{"formula": "YAP (yttrium orthoaluminate)", "case": "(100)-oriented surface", "xc": "r²SCAN", "remark": "about 0.3 eV less on a face of like energy", "semilocal electron affinity [eV]": 0.79, "semilocal ionisation energy [eV]": 7.05}